At the MS2 level, C-type lutetium oxide shows a second-order elastic constant C$_{33}$ of 243 GPa, a second-order elastic constant C$_{44}$ of 81.4 GPa and a second-order elastic constant C$_{66}$ of 81.4 GPa.

In the lab, Ni3Fe (Pm-3m) shows a C44 of 124 GPa (298 K). At the revPBE+D3 level, L12 Ni$_3$Fe (Pm-3m) shows a second-order elastic constant C$_{33}$ of 308 GPa, a second-order elastic constant C$_{44}$ of 155 GPa and a second-order elastic constant C$_{66}$ of 155 GPa.

According to DFT (PBEsol), Bi$_2$Ge$_3$O$_9$ (P6$_3$/m) has a second-order elastic constant C$_{33}$ of 74.4 GPa, a second-order elastic constant C$_{44}$ of 27.2 GPa and a second-order elastic constant C$_{66}$ of 41.8 GPa.

According to RPBE, GdPdBi (F-43m) has a second-order elastic constant C$_{33}$ of 109 GPa, a second-order elastic constant C$_{44}$ of 32.9 GPa and a second-order elastic constant C$_{66}$ of 32.9 GPa.